| compound | symmetry | case | theory | remark | energy of substitution [eV] |
|---|---|---|---|---|---|
| K2WO3S | P-1 | P substituting for S, 1 in 4 | DFT-r2SCAN | - | 2.97 |
| Zr3Pt5 | P4/mmm | Na substituting for Zr (14-fold site), 1 in 12 | DFT-PBEsol | doubtful | 3.05 |
| GaAu2Mg | P63/mmc | Al dopant on a Ga site (Al_Ga), substituted fraction x = 1/8 | vdW-DF2 | doubtful: it includes the strain energy of another functional's geometry | -0.68 |
| MoZr2Si2 | P4/mbm | C dopant on a Si site (C_Si), substituted fraction x = 1/12 | DFT-PBEsol | - | 2.07 |
| AlB3P4 | R3m | Sb substituting for P (site 3 of 4), 1 in 16 | DFT-r2SCAN | - | 2.55 |
| Sr3V2O8 | R-3m | P substituting for O (5-fold site), 1 in 32 | DFT-PBEsol | - | 6.34 |
| ordered Hf0.25Zr0.75Bi | Pmmn | Sc dopant on a Hf site (Sc_Hf), substituted fraction x = 1/4 | MACE-MPA-0 (machine-learned potential) | - | -0.65 |
| ordered InSe0.75S0.25 | R3m | Pb dopant on an In site (Pb_In) (site 1 of 4), substituted fraction x = 1/16 | DFT (LDA) | doubtful: it includes the strain energy of another functional's geometry | 1.31 |
| NbNiP2 | P63/mmc | W dopant on a Nb site (W_Nb), substituted fraction x = 1/8 | DFT-PBEsol | - | 1.00 |
| ZrHf3CN3 | Pm-3m | Cl dopant on a N site (Cl_N), substituted fraction x = 1/12 | MS-B86bl | - | 4.49 |
| Zr2HfSc | P4/mmm | Y dopant on a Hf site (Y_Hf), substituted fraction x = 1/8 | SevenNet-l3i5 (machine-learned potential) | - | 0.22 |
| Cu2RbFrTe2 | Cm | Ag dopant on a Cu site (Ag_Cu) (site 1 of 2), substituted fraction x = 1/12 | TM | doubtful: it includes the strain energy of another functional's geometry | 0.06 |
| Ca5ZnO6 | C2/m | Na substituting for Ca (site 3 of 3), 1 in 20 | WC | doubtful: it includes the strain energy of another functional's geometry | 4.83 |
| AuSr4N2I | R-3m | Te dopant on an I site (Te_I), substituted fraction x = 1/4 | DFT-r2SCAN | - | 1.71 |
| ordered In0.6Ga0.4As0.4Sb0.6 | C2 | Ge dopant on an As site (Ge_As) (next to 4 In), substituted fraction x = 1/6 | r2SCAN+SOC | doubtful: it includes the strain energy of another functional's geometry | 1.15 |
| HfSb2 | I4/mcm | Ti dopant on a Hf site (Ti_Hf), substituted fraction x = 1/8 | PET-MAD-S 1.6 (machine-learned potential) | - | 0.24 |
| Pd4TiZrHfAs4 | Pm | Y dopant on a Zr site (Y_Zr), substituted fraction x = 1/4 | DFT-HSE06 | doubtful: it includes the strain energy of another functional's geometry | -0.14 |
| tetragonal CdCu2GeSe4 | - | Sn dopant on a Ge site (Sn_Ge), substituted fraction x = 1/8 | r2SCAN+SOC | doubtful: it includes the strain energy of another functional's geometry | -0.20 |
| ordered NaAlS0.5Se1.5 | C2 | Sb dopant on a S site (Sb_S), substituted fraction x = 1/6 | DFT (LDA) | doubtful: it includes the strain energy of another functional's geometry | 3.56 |
| ZnNiRhSc | F-43m | Co dopant on a Ni site (Co_Ni), substituted fraction x = 1/8 | DFT-PBEsol | - | 0.24 |
| PdCs2Te2 | Pbam | Au dopant on a Pd site (Au_Pd), substituted fraction x = 1/8 | r2SCAN+SOC | doubtful: it includes the strain energy of another functional's geometry | 0.84 |
| Al2MgSe4 | I-42m | As dopant on a Se site (As_Se), substituted fraction x = 1/20 | PET-OMat-S (machine-learned potential) | - | 1.93 |
| HfScSb | P4/nmm | Mg dopant on a Sc site (Mg_Sc), substituted fraction x = 1/8 | DFT-PBEsol | - | 1.01 |
| Rh6SrGeAs3 | P-6m2 | Sb dopant on an As site (Sb_As), substituted fraction x = 1/9 | r2SCAN+SOC | doubtful: it includes the strain energy of another functional's geometry | 0.48 |
| Hf6RuGa2 | P-62m | Pb substituting for Ga, 1 in 6 | PET-OMAD-S (machine-learned potential) | - | 0.83 |
| ordered Sn0.25Ge0.75O2 | P2/m | Se dopant on an O site (Se_O) (site 3 of 4), substituted fraction x = 1/32 | r2SCAN+D3(BJ)-ATM | - | 6.28 |
| Ga3Fe | P42/mnm | N dopant on a Ga site (N_Ga) (3-fold site), substituted fraction x = 1/24 | DFT-r2SCAN | - | 3.04 |
| TiAl2 | I41/amd | Hg substituting for Al (next to 6 Al and 6 Ti), 1 in 16 | DFT-PBEsol | - | 0.62 |
| Ca3CoIn3Sn2 | P-62m | Cd substituting for Sn, 1 in 6 | DFT (LDA) | doubtful: it includes the strain energy of another functional's geometry | 0.49 |
| naquite (FeSi) | - | W dopant on a Fe site (W_Fe), substituted fraction x = 1/16 | SCAN+rVV10 | doubtful: it includes the strain energy of another functional's geometry | 2.13 |
| Al2Sr3Ge4 | C2/m | Tl dopant on an Al site (Tl_Al), substituted fraction x = 1/6 | r2SCAN+SOC | doubtful: it includes the strain energy of another functional's geometry | 0.93 |
| Ag3SbF12 | P-1 | O dopant on a F site (O_F) (site 2 of 6), substituted fraction x = 1/24 | DFT-PBEsol | - | 2.47 |